Simulation summary

TlAgS (Pnma, No. 62) by r²SCAN => electron Frohlich coupling 1.13, electron polaron binding 21 meV, electron polaron mass 0.44 m_e, hole Frohlich coupling 1.75, hole polaron binding 32 meV, mean longitudinal polar phonon 18 meV
Ge3O4 (P4_2/mbc, No. 135) by r²SCAN => electron Frohlich coupling 1.26, electron polaron binding 84 meV, electron polaron mass 0.48 m_e, mean longitudinal polar phonon 65 meV
SrLaCuSe3 (Cmcm, No. 63) by r2SCAN+rVV10 and r2SCAN => electron Frohlich coupling 1.77, electron polaron binding 41 meV, electron polaron mass 1.1 m_e, hole Frohlich coupling 2.04, hole polaron binding 47 meV, hole polaron mass 1.7 m_e
LiAlTe2 (I-42d) by r2SCAN+rVV10 and r2SCAN => electron Frohlich coupling 0.544, electron polaron binding 22 meV, electron polaron mass 0.42 m_e, hole Frohlich coupling 0.644, hole polaron binding 26 meV, hole polaron mass 0.57 m_e
calcium pyroniobate (Ca2Nb2O7) (Cmc2_1, No. 36) by r²SCAN => electron Frohlich coupling 4.86, electron polaron binding 347 meV, mean longitudinal polar phonon 69 meV
zinc orthosilicate (Zn2SiO4) (I-42d, No. 122) by r²SCAN => electron Frohlich coupling 1.97, electron polaron binding 113 meV, electron polaron mass 0.52 m_e, hole Frohlich coupling 7.07, mean longitudinal polar phonon 56 meV
ZrPtSn (F-43m, No. 216) by r²SCAN => electron Frohlich coupling 0.295, electron polaron binding 7.3 meV, electron polaron mass 0.89 m_e, hole Frohlich coupling 0.295, hole polaron binding 7.3 meV, hole polaron mass 0.88 m_e
CsAgCl2 (Cmcm) by r2SCAN+rVV10 and r2SCAN => electron Frohlich coupling 3.02, electron polaron binding 61 meV, electron polaron mass 0.76 m_e, hole Frohlich coupling 7.22, mean longitudinal polar phonon 19 meV